Simulation summary

1. amorphous SiO2 with 4.1 Si-CH3 per nm², O atom (bonded to O and Si of the surface) of adsorbed atomic O, coverage 0.69 per nm²: PBEsol ΔSCF on r2SCAN+rVV10 geometries (remark: its lab check passed, but had no case like this; one small patch, and a learned potential made the glass; at best metastable, as a reacted form is lower; a bond of the surface opens; less sure, as electrons probably drifted into a level that the hole pulls down) core-level O 1s binding energy (from the vacuum level of the adsorbate-free surface, calibrated to one measured line) 538.17 eV, core-level O 1s binding-energy shift (relative to the substrate's own line) 0.86 eV